First-principles data

PBEsol predicts that S6Sc2Sr3 (#139) has an atomic volume of 24.8 A^3/atom.